Calculated properties

MoO2Br2 adsorbed on Mo(321) precovered with 7.2 CO per nm², 1.11 nm² cell / r2SCAN+rVV10//rev-vdW-DF2 (remark: the same calculation in rev-vdW-DF2 missed its lab check on clean surfaces; the layer rearranges into a higher form than its reference, and a lower one may exist; it may split as it lands) / adsorption energy E<sub>ads</sub> (negative = bound): -4.87 eV
N<sub>2</sub>H<sub>4</sub> adsorbed on the MeCp-precovered Rh(211) surface (1.7 MeCp/nm²), surface cell area 1.78 nm² / rev-vdW-DF2 (remark: this method missed its lab check on clean surfaces; the layer has a lower arrangement that the search missed) / adsorption energy E<sub>ads</sub> (negative = bound): -1.52 eV
adsorbed HCHO on Ru(0001) with preadsorbed CH<sub>3</sub> at 5.9 per nm², surface cell area 1.02 nm² / rev-vdW-DF2 (remark: this method missed its lab check on clean surfaces) / adsorption energy E<sub>ads</sub> (negative = bound): -1.15 eV / change in adsorption energy relative to the clean surface (positive = weaker binding): 0.25 eV